Computed values

## tetragonal Fe4Zn3(101) (space group #139), 8.6 Å thin film
DFT (r2SCAN) results
total magnetic moment per atom: 1.57 Bohr magnetons per atom

## cubic MnHfF6 (space group #225), Y-on-Hf substitution (Y(Hf)), 1-in-4 replacement
DFT (r2SCAN) results
net magnetic moment of the simulation cell (spin only): 19 μB
largest local spin magnetic moment μ_spin: 4.447 μB